Computed values

pristine am-InGaZnO4 surface, surface In atom (bonded to 3 O, and to N of the adsorbate; 0.7 Å below the adsorbate-free surface's top heavy atom) beside intact adsorbed SiH3(NiPr2), surface coverage 0.86 nm⁻²
functional: PBEsol ΔSCF on r²SCAN+rVV10 geometries
remark: its lab check passed, but had no case like this; one small patch, and a learned potential made the glass; partly dissociated, with a bond stretched by over 18%; its calibration, in a metal, may not carry over; at best metastable, as a reacted form is lower; a bond of the surface opens
In 3d5/2 BE (vs. E_vac of the adsorbate-free surface, one-point calibration to experiment): 450.82 eV

hydroxylated bixbyite In2O3(111), with 3.4 bridging OH per nm², surface In atom (bonded to 5 O; 1.7 Å below the surface's top heavy atom; one of 3 alike)
functional: r²SCAN ΔSCF on r²SCAN+rVV10 geometries
remark: its calibration, in a metal, may not carry over
In 3d5/2 photoelectron peak position on a vacuum-referenced binding-energy scale calibrated with one experimental line: 448.78 eV